{"formula": "monoclinic intermetallic NiCu", "sg": "C2/m", "xc": "PBEsol", "net moment [μB/atom]": 0.10}
{"formula": "monoclinic Hf₂TiCrC₄ (hafnium titanium chromium carbide)", "sg": "C2/m", "case": "(010) slab, 7.8 Å film", "xc": "PBEsol", "net moment [μB/atom]": 0.00}
{"formula": "monoclinic Cl1 Fe1 O2 Sr1", "sg": "C2/m", "case": "(110) slab, 10.8 Å film", "xc": "r2SCAN", "remark": "not the ground state", "net moment [μB/atom]": 1.00}
{"formula": "tetragonal dicobalt germanide", "sg": "P4/nmm", "case": "(001) slab, 5.8 Å film", "xc": "PBEsol", "net moment [μB/atom]": 0.69}